{"formula": "Ni3CoY2Ge4", "sg": "P-4m2", "xc": "r²SCAN", "electronic density of states near the Fermi level (within about 0.4 eV) [states/eV per atom]": 0.452, "spin polarization around the Fermi energy [%]": -0.36, "max. atomic spin moment ms [μB]": 1.180}
{"formula": "In3Pt12Fe", "sg": "P4/mmm", "xc": "r²SCAN", "unit-cell edge length a [Å]": 3.989, "lattice constant c [Å]": 15.89}
{"formula": "GaAl5Sb6", "sg": "Pmm2", "case": "neutral Al-on-Ga antisite, 48-atom cell, from the pure elements", "xc": "MACE-MPA-0 (machine-learned potential)", "formation energy [eV]": 0.00}
{"formula": "technetium(III) bromide", "sg": "Pmmn", "case": "W incorporated on the Tc sublattice (WTc), 25% W-doped", "xc": "HSE12s", "electronic density of states near the Fermi level (within about 0.4 eV) [states/eV per atom]": 0.435}
{"formula": "MgCa4", "sg": "I4/m", "xc": "GGA-PBEsol", "electronic density of states near the Fermi level (within about 0.2 eV) [states/eV per atom]": 1.205}
{"formula": "Al3Pd3PtGe", "sg": "R3", "xc": "r²SCAN", "unit-cell edge length a [Å]": 6.934, "lattice constant c [Å]": 8.413}
{"formula": "IrRu3Cu2", "sg": "P-3m1", "xc": "GGA-PBEsol", "ρ [g/cm³]": 13.19, "nearest-neighbor distance averaged over all atoms [Å]": 2.593, "unit-cell edge length a [Å]": 5.321, "lattice constant c [Å]": 6.391, "mean Ru–neighbor distance (12 nearest neighbors) [Å]": 2.639}
{"formula": "Ga2Ag3Sr", "sg": "C2/m", "case": "(110)-oriented surface, 4.1-Å-thick slab", "xc": "GGA-PBEsol", "electronic density of states near the Fermi level (within about 0.2 eV) [states/eV per atom]": 0.632}
{"formula": "PdZr2Si2", "sg": "Immm", "case": "(100)-oriented surface, 5.7-Å-thick slab", "xc": "r²SCAN", "nearest-neighbor distance averaged over all atoms [Å]": 2.540, "film thickness measured between the outermost atomic centers [Å]": 3.827, "closest atom–atom distance [Å]": 2.336}
{"formula": "Ba2HgS3", "sg": "Pnma", "case": "O substituting for S (site 1 of 3), 1 in 24", "xc": "r²SCAN+rVV10", "theoretical maximum gap around the Fermi energy [eV]": 1.548, "theoretical E_LUMO − E_HOMO [eV]": 1.548}
{"formula": "Ca2AuO2Br", "sg": "R-3m", "case": "(11-20) surface, 9.4 Å film", "xc": "WC", "electron affinity (EA) [eV]": 1.50}
{"formula": "Al4Ga3CuCa2", "sg": "P-4m2", "case": "neutral vacant Ca site (VCa), cell size N_atoms = 30", "xc": "HISS", "electronic density of states near the Fermi level (within about 0.4 eV) [states/eV per atom]": 0.230}